First-principles data

## TiLiSi₂O₆ pyroxene
r²SCAN results
formation energy: -2.97 eV per atom

## Hg₂Ba₂O₃I₂ [#12]
LDA results
formation energy: -1.62 eV per atom